{"compound": "STO (SrTiO3)", "space_group": "P4mm", "system": "(110) face, top layer half a plane of O, then SrTiO", "method": "r2SCAN", "calculated gap at face [eV]": 2.28}